Task: estimate the r2SCAN+rVV10 result for a cubic HoTl(110)/cubic ZnTe(110) stack (remark: this method failed a lab check: work of separation).
Answer: work of separation 1.04 J/m^2

Task: estimate the r2SCAN+rVV10 result for a hexagonal MnSb(10-10)/orthorhombic Si2CN4(100) stack (remark: this method failed a lab check: work of separation).
Answer: work of separation 0.798 J/m^2

Task: estimate the r2SCAN+rVV10 result for P-3m1 PtSe2(0001) on I41/a CaZnF4(112) (remark: this method failed a lab check: work of separation).
Answer: work of separation 0.412 J/m^2

Task: estimate the r2SCAN+rVV10 result for Fm-3m PbSe(110) on Pnma LaYO3(001).
Answer: work of separation 1.13 J/m^2 and shortest interatomic distance across the interface 2.27 Å

Task: estimate the r2SCAN+rVV10 result for a tetragonal NbAs(103)/monoclinic Al2O3(100) stack (remark: this method failed a lab check: work of separation).
Answer: work of separation 0.358 J/m^2

Q: What does r2SCAN+rVV10 give for a cubic ScPt(110)/cubic CaO(100) stack (remark: this method failed a lab check: work of separation)?
A: The work of separation is 0.961 J/m^2.

Q: What does r2SCAN+rVV10 give for an orthorhombic Cu3Sn(001)/cubic Al(100) stack?
A: The work of separation is 1.86 J/m^2, the shortest interatomic distance across the interface is 2.53 Å and the work function difference (Cu3Sn minus Al) is 0.254 eV.

Q: What does r2SCAN+rVV10 give for a 4H SiC(0001)B/cubic Cu2O(111) stack, lattice match 2?
A: The work of separation is 2.79 J/m^2 and the shortest interatomic distance across the interface is 1.90 Å.

Q: What does r2SCAN+rVV10 give for an orthorhombic SrZrO3(001)/orthorhombic LaYO3(100) stack?
A: The work of separation is 2.71 J/m^2, the shortest interatomic distance across the interface is 2.09 Å and the dipole-induced potential shift at the interface is 0.00538 eV.

Q: What does r2SCAN+rVV10 give for Im-3m V(100) on Fm-3m NaBr(100) (remark: this method failed a lab check: work of separation)?
A: The work of separation is 0.432 J/m^2.

Task: estimate the r2SCAN+rVV10 result for an orthorhombic BaPd(010)/cubic Au(111) stack, lattice match 3.
Answer: work of separation 1.56 J/m^2, shortest interatomic distance across the interface 2.85 Å and work function difference (BaPd minus Au) -3.18 eV

Task: estimate the r2SCAN+rVV10 result for a cubic Ag(100)/orthorhombic Sr3Sn2O7(100) stack (remark: this method failed a lab check: work of separation).
Answer: work of separation 0.763 J/m^2